crystal & system & method & remark & result \\
\hline
the gas-phase dissociative electron attachment e⁻ + SiF3(OMe) → SiF3 + OCH3⁻ & - & r²SCAN-D4//ωB97X-D3(BJ) & not checked against measurements & thermochemical threshold energy at 0 K 3.66 eV \\
single Ir adatom on hydroxylated monoclinic HfO2(-111), with 2.3 terminal OH and 2.3 bridging OH per nm² & surface reaction allowed & PBEsol & the same calculation in r2SCAN+rVV10 missed its lab check; it reacts with the surface, and a lower structure may well be missing & binding energy against the free atom (positive if bound) 4.18 eV \\
bare, unpassivated amorphous InGaZnO4 & Cl atom (bonded to Cl, and to O of the surface) of intact adsorbed Cl2, adsorption density 0.86 nm⁻² & r²SCAN ΔSCF on r²SCAN+rVV10 geometries & its lab check passed, but had no case like this; one small patch, and a learned potential made the glass; partly dissociated, with a bond stretched by over 18%; at best metastable, as a reacted form is lower; less sure, as electrons probably drifted into a level that the hole pulls down & core-level Cl 2p3/2 binding energy (from the vacuum level of the adsorbate-free surface, calibrated to one measured line) 206.26 eV \\
InH3 + InH3 fragmentation channel of gas-phase (InH3)2 & - & B2GP-PLYP-D3(BJ)//ωB97X-D3(BJ) & not checked against measurements & bond dissociation energy at 0 K 1.02 eV \\